First-principles data

crystal; system; functional; remark; result
monolayer boron phosphide on a polar monolayer of α-In2Se3-type Ga2Se3; 2×2 on √3×√3 cells, rotated by 30°, the polar layer strained to fit, as the polar layer's dipole switches from away from boron phosphide to toward it; HSE06-D3(BJ) on r2SCAN+rVV10 geometries; not checked against measurements; "(E_final − E_initial)/A 1.01 meV Å⁻²; change in the electrostatic potential step ΔV (vacuum above minus vacuum below) 2.662 V"
van der Waals heterostructure of monolayer MoSe2 on polar monolayer In2S3 (α-In2Se3 structure); 2×2 on √3×√3, rotated 30°, strain on the polar layer, value with P pointing at MoSe2 minus value with P pointing away from it; rev-vdW-DF2; "not checked against measurements; rough, as the gap is nearly or fully closed; sensitive to the choice of valence shells"; (E_final − E_initial)/A 1.13 meV Å⁻²
monolayer GaS supported on a monolayer of polar α-phase In2Se3; 2×2 on √3×√3, rotated 30°, strain on the polar layer, value with P pointing at GaS minus value with P pointing away from it; optB86b-vdW; "not checked against measurements; sensitive to the choice of valence shells"; (E_final − E_initial)/A 0.57 meV Å⁻²
van der Waals heterostructure of monolayer SnSe2 on polar monolayer In2S3 (α-In2Se3 structure); 1×1 on 1×1 supercell, polar layer strained to match, on reversing its polarization from pointing away from SnSe2 to pointing toward it; optB86b-vdW; "not checked against measurements; sensitive to the choice of valence shells"; (E_final − E_initial)/A 0.90 meV Å⁻²